DFT (r2SCAN) gives vanadium(II) oxide in R-3 (remark: the magnetic order is undecided) a magnetisation of 0.00 T.